First-principles data

We ran DFT (PBEsol) on Hf4B2GeZn (space group P-6m2, #187) (on the lattice of Hf4C2GeZn) and found that its density of states within about 0.2 eV of the Fermi energy is 0.571 states/eV per atom. When FeMg6Ge2 (space group P-62m, #189) is calculated with optPBE-vdW, the density of states within about 0.2 eV of the Fermi energy is 0.480 states/eV per atom, the spin polarisation near the Fermi level is -18.63 % and the maximum atom-resolved spin moment is 1.935 μ_B. When LiNbPt2 (space group P4/mmm, #123) is calculated with BEEF-vdW, the density of states within about 0.2 eV of the Fermi energy is 0.642 states/eV per atom. When MoPd (space group R-3m, #166) is calculated with r2SCAN meta-GGA, the density of states within about 0.2 eV of the Fermi energy is 0.999 states/eV per atom, the Fermi-surface average of vF is 5.629 10⁵ m/s and the relative energy E_rel (reference: Pmma structure) is 128.8 meV/atom. When Pt4Mn3Fe (space group I4/mmm) is calculated with AM05 (remark: not the ground state), the density of states within about 0.2 eV of the Fermi energy is 1.011 states/eV per atom, the spin polarisation near the Fermi level is -14.21 % and the maximum atom-resolved spin moment is 3.536 μ_B. We ran vdW-DF on Mo3CrAl2C2 (space group P3m1, #156) and found that its density of states within about 0.2 eV of the Fermi energy is 0.643 states/eV per atom. When ordered TiS1.5Se0.5 (space group Pm, #6) is calculated with r²SCAN+D3(BJ), the density of states within about 0.2 eV of the Fermi energy is 0.108 states/eV per atom. When TiVCrN3 (space group P3m1, #156) is calculated with DFT-LDA, the density of states within about 0.2 eV of the Fermi energy is 0.691 states/eV per atom, the spin polarisation near the Fermi level is 14.63 % and the maximum atom-resolved spin moment is 1.660 μ_B. We ran HSEsol+SOC on La2Sc2HfZrPt4 (space group C222, #21) and found that its density of states within about 0.2 eV of the Fermi energy is 0.617 states/eV per atom. We ran DFT (PBEsol) on La2CuO4 (lanthanum copper oxide) (space group I4/mmm, #139) (on the lattice of Nd2CuO4) and found that its density of states within about 0.2 eV of the Fermi energy is 0.207 states/eV per atom. We ran DFT (PBEsol) on KBiNb2O6 (space group I-42m, #121) and found that its density of states within about 0.2 eV of the Fermi energy is 0.330 states/eV per atom. When 4H hexagonal metallic silver is calculated with mBEEF, the density of states within about 0.2 eV of the Fermi energy is 0.267 states/eV per atom and the Fermi-surface average of vF is 14.31 10⁵ m/s. We ran vdW-DF2 on LaNiSn (space group P-62m, #189) and found that its density of states within about 0.2 eV of the Fermi energy is 0.414 states/eV per atom. We ran r2SCAN meta-GGA on V5CoSi2 (space group P-4m2, #115) (+2.4% uniaxial strain along [110]) and found that its density of states within about 0.2 eV of the Fermi energy is 0.732 states/eV per atom, its total energy per atom referenced to zero strain is 6.766 meV/atom and its uniaxial stress (+ tensile, − compressive) is 7.371 GPa. We ran rSCAN on HfRu2Cu (space group P4/mmm, #123) and found that its density of states within about 0.2 eV of the Fermi energy is 1.073 states/eV per atom and its Fermi-surface average of vF is 3.513 10⁵ m/s. When RuPt2AgCu4 (space group R-3m, #166) is calculated with GAM, the density of states within about 0.2 eV of the Fermi energy is 0.557 states/eV per atom, the spin polarisation near the Fermi level is -61.44 % and the maximum atom-resolved spin moment is 1.817 μ_B. When TaNiGa (space group P-62m, #189) (-1% biaxial strain in the (0001) plane) is calculated with TM, the density of states within about 0.2 eV of the Fermi energy is 0.432 states/eV per atom. We ran HISS on MnFe2Al4 (space group R-3m, #166) and found that its density of states within about 0.2 eV of the Fermi energy is 0.190 states/eV per atom, its spin polarisation near the Fermi level is -2.71 % and its maximum atom-resolved spin moment is 3.737 μ_B. When Hf3VRh4 (space group I4/mmm) (on the lattice of Nb3VRh4) is calculated with r2SCAN meta-GGA, the density of states within about 0.2 eV of the Fermi energy is 0.807 states/eV per atom and the spin polarisation near the Fermi level is 7.25 %. We ran r2SCAN meta-GGA on CrRuIr2 (space group P4/mmm) (on the lattice of NbRuIr2) (remark: doubtful) and found that its density of states within about 0.2 eV of the Fermi energy is 0.884 states/eV per atom, its Fermi-surface average of vF is 4.626 10⁵ m/s, its spin polarisation near the Fermi level is 17.19 %, its G_Hill is 147.6 GPa, its VRH-averaged elastic modulus E is 351.6 GPa and its single-crystal elastic constant C11 is 332.7 GPa. When FeNb2TeS5 (space group Cm, #8) is calculated with r²SCAN+rVV10, the density of states within about 0.2 eV of the Fermi energy is 0.173 states/eV per atom and the maximum atom-resolved spin moment is 2.516 μ_B. We ran DFT (PBEsol) on NbMo2CrN2 (space group P4mm, #99) (+3% biaxial strain in the (001) plane) and found that its density of states within about 0.2 eV of the Fermi energy is 0.455 states/eV per atom, its spin polarisation near the Fermi level is 5.38 %, its maximum atom-resolved spin moment is 2.260 μ_B, its MAE (positive for easy axis) is 0.037 meV/atom, its volumetric magnetocrystalline anisotropy Kmc (positive for easy axis, negative for easy plane) is 0.484 MJ/m³ and its μ_orb of the most magnetic element is -0.045 μ_B. When Hf2CoNi3Si4 (space group Cm, #8) is calculated with rSCAN, the density of states within about 0.2 eV of the Fermi energy is 0.644 states/eV per atom. We ran r2SCAN meta-GGA on Hf3VCo4 (space group P4/mmm, #123) (+2% biaxial strain in the (001) plane) and found that its density of states within about 0.2 eV of the Fermi energy is 0.410 states/eV per atom, its spin polarisation near the Fermi level is 66.78 % and its maximum atom-resolved spin moment is 1.454 μ_B.